Task: estimate the r2SCAN+rVV10 result for the band of the O-H stretch of hydrogen-bonded OH bonded to Si (the higher in wavenumber of 2 such; one mode per cell) at the reacting site after the step Ge-O-H* + HfCl4 → Ge-O-HfCl3* + HCl (earlier: GeCl4 binds at O-H and loses Cl as HCl, then H2O replaces the grafted group's Cl with OH, releasing HCl (three times)) on OH-terminated α-cristobalite SiO₂(101) with 4.9 single Si-OH groups per nm² (supercell cross-section 1.6 nm²) (remark: such values missed their lab check in r2SCAN+rVV10; the product may have lower forms).
Answer: harmonic frequency 3565 cm-1 and harmonic wavenumber after deuteration (H → D) 2597 cm-1